| formula | system | functional | minimum Ru-Rh internuclear distance [angstrom] | net atomic charge of the Ru solute from Bader analysis [e] | extra boundary-normal displacement of the grains compared with the clean boundary (positive = expansion) [angstrom] |
|---|---|---|---|---|---|
| Ru at the grain boundary of a Σ5 (001) twist bicrystal of fcc Rh | substitutional (Rh replaced), solute loading 2.77 atoms per nm² | r²SCAN | 2.61 | 0.25 | -0.01 |